Chevrel-phase EuMo6Se8, neutral Se vacancy (3-fold site), supercell size: 30 atoms; HSE; total spin magnetic moment of the cell 13.98 μB; maximum local spin moment 6.944 μB